K<sub>2</sub>Dy<sub>4</sub>Cu<sub>4</sub>S<sub>9</sub> in C2/m, No. 12 by DFT (r2SCAN) → mass per unit volume 5.26 g/cm^3, formation energy with respect to competing phases 2 meV per atom
SrPb2Cl6 in P-62m by vdW-DF-cx → mass per unit volume 5.33 g/cm^3
NS in Cmc2<sub>1</sub>, No. 36 by DFT (r2SCAN) → mass per unit volume 2.00 g/cm^3, formation energy with respect to competing phases 600 meV per atom, crystal binding energy relative to isolated atoms 3.28 eV per atom, DOS at E<sub>F</sub> 0.17 per eV per atom [experimental value: NS (P21/c): density 2.22 g/cm³]
Li<sub>2</sub>MgZrF<sub>8</sub> in I-4, No. 82 by DFT (LDA) → mass per unit volume 3.95 g/cm^3
ScAu<sub>2</sub>Al in Fm-3m, No. 225 by DFT (r2SCAN) → mass per unit volume 11.01 g/cm^3, formation energy with respect to competing phases 30 meV per atom, crystal binding energy relative to isolated atoms 4.35 eV per atom, DOS at E<sub>F</sub> 0.44 per eV per atom
quadruple perovskite CaCu<sub>3</sub>Mn<sub>4</sub>O<sub>12</sub> by r2SCAN+U → mass per unit volume 5.72 g/cm^3, formation energy with respect to competing phases 1 meV per atom
ZrCl<sub>4</sub> in Cmmm, No. 65 by r2SCAN+D4 → mass per unit volume 2.83 g/cm^3, formation energy with respect to competing phases 78 meV per atom [experimental value: ZrCl4 (monoclinic, P2/c): density 2.8 g/cm³]
SrInGaP<sub>2</sub> in P6<sub>3</sub>mc, No. 186 by DFT (r2SCAN) → mass per unit volume 4.55 g/cm^3, formation energy with respect to competing phases 26 meV per atom, crystal binding energy relative to isolated atoms 3.53 eV per atom
NaYRuH6 in F-43m by DFT (r2SCAN) → mass per unit volume 4.25 g/cm^3, formation energy with respect to competing phases -109 meV per atom, crystal binding energy relative to isolated atoms 3.43 eV per atom
LiMgPtGe in F-43m, No. 216 by DFT (r2SCAN) → mass per unit volume 8.35 g/cm^3, formation energy with respect to competing phases -8 meV per atom, crystal binding energy relative to isolated atoms 3.86 eV per atom, DOS at E<sub>F</sub> 0.28 per eV per atom
Ca<sub>3</sub>H(BH<sub>4</sub>)<sub>2</sub>As in C2, No. 5, without spin polarization by DFT (r2SCAN) → mass per unit volume 1.94 g/cm^3, crystal binding energy relative to isolated atoms 3.42 eV per atom
Th<sub>2</sub>SiN<sub>4</sub> in Fddd, No. 70 by DFT (r2SCAN) → mass per unit volume 8.67 g/cm^3, formation energy with respect to competing phases 38 meV per atom, crystal binding energy relative to isolated atoms 6.72 eV per atom
ZrBe<sub>5</sub> in P6/mmm, No. 191 by DFT (r2SCAN) → mass per unit volume 3.63 g/cm^3, formation energy with respect to competing phases -24 meV per atom, crystal binding energy relative to isolated atoms 4.38 eV per atom, DOS at E<sub>F</sub> 0.27 per eV per atom [experimental value: density 3.598 g/cm³ (X-ray density)]
YHfSi in P4/nmm, No. 129 by DFT (r2SCAN) → mass per unit volume 7.29 g/cm^3, formation energy with respect to competing phases 67 meV per atom, crystal binding energy relative to isolated atoms 5.73 eV per atom, DOS at E<sub>F</sub> 0.69 per eV per atom
CsLaGeTe<sub>4</sub> in P2<sub>1</sub>, No. 4 by DFT (r2SCAN) → mass per unit volume 5.00 g/cm^3, formation energy with respect to competing phases -14 meV per atom, crystal binding energy relative to isolated atoms 3.59 eV per atom
double perovskite Sr<sub>2</sub>MgMoO<sub>6</sub> in I4/m, No. 87 by r2SCAN+U → mass per unit volume 5.28 g/cm^3, formation energy with respect to competing phases -35 meV per atom
PdCdSb in F-43m, No. 216 by DFT (r2SCAN) → mass per unit volume 8.61 g/cm^3, formation energy with respect to competing phases -31 meV per atom, crystal binding energy relative to isolated atoms 2.95 eV per atom, DOS at E<sub>F</sub> 0.34 per eV per atom
β-Ag2Te in P21/c by r2SCAN+rVV10 → mass per unit volume 8.45 g/cm^3, formation energy with respect to competing phases -46 meV per atom, crystal binding energy relative to isolated atoms 3.03 eV per atom, DOS at E<sub>F</sub> 0.01 per eV per atom [experimental value: density 8.35 g/cm³, cohesive energy 2.82 eV per atom (heats of formation)]
MgAs2O4 in P42/mbc by DFT (r2SCAN) → mass per unit volume 4.04 g/cm^3, formation energy with respect to competing phases -29 meV per atom, crystal binding energy relative to isolated atoms 4.51 eV per atom
Cs<sub>2</sub>Sn<sub>2</sub>O<sub>3</sub> in Pnma, No. 62 by r2SCAN+rVV10 → mass per unit volume 5.00 g/cm^3, formation energy with respect to competing phases -51 meV per atom, crystal binding energy relative to isolated atoms 4.06 eV per atom [experimental value: density 4.84 g/cm³ (orthorhombic)]
La2MnRhO6 in C2/m by DFT (r2SCAN) → mass per unit volume 7.20 g/cm^3, formation energy with respect to competing phases 21 meV per atom, crystal binding energy relative to isolated atoms 6.04 eV per atom
LiPd2Be in Fm-3m by DFT (r2SCAN) → mass per unit volume 8.13 g/cm^3, formation energy with respect to competing phases -14 meV per atom, crystal binding energy relative to isolated atoms 3.93 eV per atom, DOS at E<sub>F</sub> 0.17 per eV per atom
ReAlSi in Ibam, No. 72 by DFT (r2SCAN) → mass per unit volume 9.93 g/cm^3, formation energy with respect to competing phases 28 meV per atom, crystal binding energy relative to isolated atoms 5.76 eV per atom
VH in I-4m2, no spin by DFT (r2SCAN) → mass per unit volume 5.49 g/cm^3, crystal binding energy relative to isolated atoms 3.74 eV per atom, DOS at E<sub>F</sub> 0.278 per eV per atom [experimental value: VH (phase not stated): density 5.4 g/cm³]
LiCaFeAs<sub>2</sub> in P4/nmm, No. 129 by DFT (r2SCAN) → mass per unit volume 4.64 g/cm^3, formation energy with respect to competing phases 70 meV per atom, crystal binding energy relative to isolated atoms 3.56 eV per atom, DOS at E<sub>F</sub> 0.17 per eV per atom
CHAsO in Pmn2<sub>1</sub>, No. 31 by optB86b-vdW → mass per unit volume 4.08 g/cm^3, formation energy with respect to competing phases 559 meV per atom
Li<sub>2</sub>SbBr<sub>4</sub> in I4/mmm, No. 139 by DFT (PBE) → mass per unit volume 3.90 g/cm^3, formation energy with respect to competing phases 153 meV per atom, crystal binding energy relative to isolated atoms 2.62 eV per atom, DOS at E<sub>F</sub> 0.15 per eV per atom
LiAlCl<sub>4</sub> in I-4, No. 82 by r2SCAN+rVV10 → mass per unit volume 1.96 g/cm^3, formation energy with respect to competing phases 5 meV per atom, crystal binding energy relative to isolated atoms 3.72 eV per atom
HoCuSnCl6 in R-3 by DFT (r2SCAN) → mass per unit volume 3.53 g/cm^3, formation energy with respect to competing phases 33 meV per atom
BaPtSb in P63/mmc by r2SCAN+rVV10 → mass per unit volume 8.56 g/cm^3, formation energy with respect to competing phases 7 meV per atom, crystal binding energy relative to isolated atoms 4.78 eV per atom, DOS at E<sub>F</sub> 0.90 per eV per atom
Au<sub>4</sub>Sn<sub>5</sub> in Imm2, No. 44 by r2SCAN+rVV10 → mass per unit volume 10.71 g/cm^3, formation energy with respect to competing phases 78 meV per atom, crystal binding energy relative to isolated atoms 3.67 eV per atom, DOS at E<sub>F</sub> 0.49 per eV per atom
RbCa(CO3)F in P-6m2 by DFT (r2SCAN) → mass per unit volume 3.24 g/cm^3, formation energy with respect to competing phases 22 meV per atom, crystal binding energy relative to isolated atoms 5.43 eV per atom